Calculated properties

MACE-MPA-0 (machine-learned potential) predicts that a neutral vacant N site (site 2 of 3) in In2GaN3 (#9) (36-atom supercell, referenced to the pure elements) has a formation enthalpy of 1.55 eV. r²SCAN predicts that a neutral vacant Al site (site 1 of 5) in Al5PAs2Sb2 (#160) (40-atom supercell, referenced to the pure elements) (remark: doubtful) has a formation enthalpy of 3.50 eV. PET-OMat-S (machine-learned potential) gives a neutral vacant W site in W2Si (#140) (24-atom supercell, Si-rich conditions) a formation enthalpy of 1.44 eV. PBEsol predicts that a neutral Y-on-Al antisite in YCu3Al2 (#191) (54-atom supercell, referenced to the pure elements) has a formation enthalpy of 1.79 eV.